Compound & Symmetry & Method & Calculated bandgap energy [eV] & experimental value \\
\hline
CsInSn$_{2}$Se$_{6}$ & P1 & hybrid DFT (HSE06) & 2.24 & CsInSn2Se6 (trigonal): band gap = 1.78 eV \\